Calculated properties

LDA gives a substitutional Au impurity at the In site in cubic MgAgCuIn (space group No. 216) (on 1 of 8 sublattice sites) (remark: doubtful: it includes the strain energy of another functional's geometry) a substitution energy of -0.60 eV. r2SCAN+SOC predicts that a substitutional Sb impurity at the Sn site in cubic CuSnBi (space group No. 216) (on 1 of 8 sublattice sites) has a substitution energy of 0.19 eV. HSE06 predicts that a substitutional Zn impurity at the Cu site in orthorhombic SrYCuSe<sub>3</sub> (space group No. 63) (on 1 of 6 sublattice sites) (remark: doubtful: it includes the strain energy of another functional's geometry) has a substitution energy of 0.99 eV. PBEsol gives a substitutional Te impurity at the P site in orthorhombic SrGaP (space group No. 62) (on 1 of 8 sublattice sites) (remark: doubtful) a substitution energy of 0.40 eV. PET-OMAD-S (machine-learned potential) predicts that a substitutional Se impurity at the P site in tetragonal In<sub>4</sub>PAs<sub>2</sub>Sb (space group No. 115) (on 1 of 4 sublattice sites) has a substitution energy of -0.58 eV. SOGGA gives a substitutional Sb impurity at the Co site in tetragonal Sr<sub>2</sub>CoGe<sub>2</sub>O<sub>7</sub> (space group No. 113) (on 1 of 4 sublattice sites) (remark: doubtful: it includes the strain energy of another functional's geometry) a substitution energy of 0.40 eV. LDA gives Bi substituting for Si (site 4 of 4) in CoPd3Si4 (space group Pm) (1 in 16) (remark: doubtful: it includes the strain energy of another functional's geometry) a substitution energy of 2.47 eV. PBEsol gives a substitutional In impurity at the Cd site in tetragonal Ba<sub>2</sub>Cd (space group No. 139) (on 1 of 9 sublattice sites) a substitution energy of -0.37 eV. PBEsol gives a substitutional Mn impurity at the Mo site in hexagonal TaMoSi (space group No. 189) (on 1 of 9 sublattice sites) a substitution energy of 0.00 eV. PBEsol gives a substitutional Sb impurity at the Zn site in chalcopyrite zinc silicon diarsenide (on 1 of 16 sublattice sites) (remark: doubtful) a substitution energy of 2.93 eV. PBEsol gives a substitutional B impurity at the C site (next to 3 Mo and 3 Ti) in trigonal TiMo<sub>3</sub>C<sub>2</sub>N<sub>2</sub> (space group No. 156) (on 1 of 8 sublattice sites) a substitution energy of 0.80 eV. PET-OMat-S (machine-learned potential) gives a substitutional Na impurity at the Bi site in rhombohedral Ba<sub>2</sub>BiTaO<sub>6</sub> (space group No. 148) (on 1 of 4 sublattice sites) a substitution energy of 0.58 eV. r2SCAN gives a substitutional Fe impurity at the Nb site in hexagonal NbMoSe<sub>2</sub>Te<sub>2</sub> (space group No. 187) (on 1 of 4 sublattice sites) (remark: doubtful: it includes the strain energy of another functional's geometry) a substitution energy of 2.60 eV. PBEsol gives a substitutional Te impurity at the Sn site in ilmenite-type zinc tin trioxide (space group No. 148) (on 1 of 8 sublattice sites) a substitution energy of 2.76 eV. SevenNet-0 (machine-learned potential) predicts that a substitutional Nb impurity at the Zr site in tetragonal ZrIrPt<sub>2</sub> (space group No. 123) (on 1 of 8 sublattice sites) has a substitution energy of 1.00 eV. LDA predicts that Ag substituting for Zr in Co2ZrSi2 (space group I4/mmm) (1 in 5) (remark: doubtful: it includes the strain energy of another functional's geometry) has a substitution energy of 3.84 eV. r2SCAN predicts that Pt substituting for Ti in alpha-Ti (space group P63/mmc) (1 in 36) has a substitution energy of -1.70 eV. r2SCAN predicts that Ru substituting for Ir (site 2 of 3) in Y2FeIr4P3 (space group C222) (1 in 12) has a substitution energy of -0.28 eV. PET-OMAD-S (machine-learned potential) gives a substitutional Bi impurity at the Se site (site 2 of 4) in trigonal TiMo<sub>3</sub>Se<sub>4</sub>Te<sub>4</sub> (space group No. 156) (on 1 of 12 sublattice sites) (remark: doubtful: it includes the strain energy of another functional's geometry) a substitution energy of 1.93 eV. rVV10 predicts that a substitutional Ta impurity at the Ti site in monoclinic titanium(IV) selenide (TiSe<sub>2</sub>) (space group No. 12) (on 1 of 12 sublattice sites) has a substitution energy of 0.94 eV. r2SCAN predicts that a substitutional Sb impurity at the Si site in wurtz-stannite MgCu<sub>2</sub>SiS<sub>4</sub> (on 1 of 4 sublattice sites) has a substitution energy of 2.72 eV. r2SCAN gives a substitutional Be impurity at the Li site in LiNbO3-type lithium metatantalate (on 1 of 8 sublattice sites) a substitution energy of 1.71 eV. HSE06 gives a substitutional I impurity at the Te site in trigonal Sc<sub>6</sub>RuTe<sub>2</sub> (space group No. 157) (on 1 of 6 sublattice sites) a substitution energy of 1.51 eV. HSE06 gives a substitutional Mn impurity at the Fe site in rhombohedral FeCo<sub>3</sub>PtNi<sub>3</sub> (space group No. 166) (on 1 of 4 sublattice sites) (remark: doubtful: it includes the strain energy of another functional's geometry) a substitution energy of -0.07 eV. r2SCAN+SOC gives a substitutional Zr impurity at the Hf site in orthorhombic MgHfPt<sub>2</sub>Bi<sub>2</sub> (space group No. 43) (on 1 of 4 sublattice sites) (remark: doubtful: it includes the strain energy of another functional's geometry) a substitution energy of -0.27 eV. r2SCAN predicts that a substitutional Br impurity at the S site (site 2 of 4) in trigonal Hf<sub>4</sub>S<sub>4</sub>SeTe<sub>3</sub> (space group No. 156) (on 1 of 12 sublattice sites) (remark: doubtful: it includes the strain energy of another functional's geometry) has a substitution energy of 0.44 eV. PBEsol predicts that a substitutional Ga impurity at the Zn site in tetragonal ZnNi<sub>2</sub>Se<sub>4</sub> (space group No. 141) (on 1 of 4 sublattice sites) has a substitution energy of -0.08 eV. PBEsol predicts that a substitutional N impurity at the O site (next to 2 Ca and 3 In) in orthorhombic calcium indium oxide (CaIn<sub>2</sub>O<sub>4</sub>) (space group No. 63) (on 1 of 16 sublattice sites) has a substitution energy of 5.01 eV. HSE06 gives a substitutional Ga impurity at the In site in tetragonal BaCu<sub>2</sub>InS<sub>4</sub> (space group No. 121) (on 1 of 4 sublattice sites) a substitution energy of -0.38 eV. PBEsol gives a substitutional S impurity at the P site (site 3 of 3) in monoclinic InAl<sub>2</sub>P<sub>3</sub> (space group No. 9) (on 1 of 24 sublattice sites) a substitution energy of 0.12 eV. PBEsol gives a substitutional B impurity at the N site (site 1 of 2) in tetragonal Hf<sub>4</sub>CN<sub>2</sub> (space group No. 119) (on 1 of 10 sublattice sites) a substitution energy of 2.85 eV. PBEsol predicts that a substitutional Pt impurity at the Pd site in cubic V<sub>6</sub>PdSb (space group No. 200) (on 1 of 4 sublattice sites) has a substitution energy of -1.26 eV.